DFT results

[DFT (r2SCAN)] alpha-Al₂O₃ [No. 167], carbon substitutional on oxygen paired with a germanium substitutional on aluminum, ground-state structure at each charge state q (remark: not checked against measurements): relaxation volume in charge state 0 = 7.0 Å³
[hybrid DFT (HSE06)] 3C-SiC, silver substitutional on silicon, ground-state structure at each charge state q (remark: not checked against measurements): relaxation volume in charge state 0 = 8.6 Å³, biaxial strain coefficient of the formation energy, (001) plane, tensile strain positive, charge state q = 0 = -165 meV/%, ∂E_form/∂ε for [110] uniaxial loading with free lateral relaxation, tensile strain positive, charge 0 = -87 meV/%
[DD-r²SCAN] cubic Y2O3 [Ia-3], Ge on Y's site next to interstitial H, in its lowest form at each charge (remark: not checked against measurements): relaxation volume in charge state 0 = 7.1 Å³, minimum dE_f/dε over defect orientations for biaxial tensile strain in the (001) plane, charge state 0 = -100 meV/%, largest (most positive or least negative) strain derivative of the formation energy among defect orientations, (001) biaxial tension, q = 0 = -14 meV/%, dE_f/dε for uniaxial stress ∥ [110] (ε > 0 in tension, q = 0, min. over orientations) = -44 meV/%, strain sensitivity of the defect formation energy under [110] uniaxial tensile stress, signed maximum over orientations (q = 0) = 11 meV/%
[DFT (r2SCAN)] HfO2 [Pca21], Ta on Hf's site next to Y on Hf's site, in its lowest form at each charge (remark: not checked against measurements): defect relaxation volume in charge state +1 at EF = E_VBM = 4.4 Å³, relaxation volume for q = +1, EF at the CBM = 6.2 Å³
[DD-r²SCAN] zinc-blende GaAs [F-43m], Si on Ga's site next to a vacancy of As, in its lowest form at each charge: relaxation volume in charge state 0 = -16.7 Å³, minimum dE_f/dε over defect orientations for biaxial tensile strain in the (001) plane, charge state 0 = 42 meV/%, largest (most positive or least negative) strain derivative of the formation energy among defect orientations, (001) biaxial tension, q = 0 = 184 meV/%, dE_f/dε for uniaxial stress ∥ [110] (ε > 0 in tension, q = 0, min. over orientations) = -7 meV/%, strain sensitivity of the defect formation energy under [110] uniaxial tensile stress, signed maximum over orientations (q = 0) = 166 meV/%